Simulation summary

Mo2Ta2O11 (R-3m) was studied in r2SCAN+rVV10, where its cell volume per atom equals 15.2 Å³/atom.
Within an optimally tuned hybrid (PBE-based), ordered InTe0.25Se0.75 (R3m) is found to have a short-range HFX fraction αSR (tuned) of 27.9 % and a spread Ω of the Wannier function used in the optimal tuning of 2.91 Å².